DFT results

- CaPb3Ge2O8 (C2), -0.5% uniaxial strain along [010]: GGA-PBEsol energy relative to the unstrained cell 0.128 meV/atom, uniaxial stress, positive in tension -0.541 GPa
- Cs2MoI3Br3 (P-3m1), +2% biaxial strain in the (0001) plane, other dimensions held: PET-OMat-S (machine-learned potential) energy relative to the unstrained cell 2.246 meV/atom, mean in-plane stress, positive in tension 0.394 GPa
- titanium disulfide, two-dimensional crystal, biaxial in-plane strain ε = +3%: SevenNet-l3i5 (machine-learned potential) energy relative to the unstrained cell 15.94 meV/atom, mean in-plane stress, positive in tension 2.368 N/m
- 4H-Ge (P63/mmc), +3% shear strain between [0001] and [11-20]: MACE-MPA-0 (machine-learned potential) energy relative to the unstrained cell 2.615 meV/atom, shear stress 1.180 GPa
- In2Al6AsPSb6 (Cm), -4.5% biaxial strain in the (001) plane, other dimensions held: PET-OMat-S (machine-learned potential) energy relative to the unstrained cell 48.92 meV/atom, mean in-plane stress, positive in tension -6.410 GPa
- sodium strontium rhodium fluoride NaSrRhF6 (P312), ε_biax = +2.4% in the (0001) plane: PET-MAD-S 1.6 (machine-learned potential) energy relative to the unstrained cell 2.896 meV/atom, mean in-plane stress, positive in tension 1.280 GPa
- Y2V2O7 (Fd-3m), +2.25% biaxial strain in the (111) plane: SevenNet-0 (machine-learned potential) energy relative to the unstrained cell 7.344 meV/atom, mean in-plane stress, positive in tension 4.339 GPa
- Ca2NiAu3Ga4 intermetallic (P-4m2), ε_biax = +1.2% in the (100) plane: r2SCAN+rVV10 (remark: doubtful) energy relative to the unstrained cell 2.216 meV/atom